r²SCAN predicts that CuNbF6 in P312 (element: Li) has an average binding energy of interstitial Li of 2.18 eV atom⁻¹, a mean lithium intercalation potential of 2.18 V, a volume expansion upon Li insertion of 0.1 %, a lithium atoms accommodated per host formula unit of 1 and an energy of the Li-filled structure relative to competing phases of 259 meV atom⁻¹.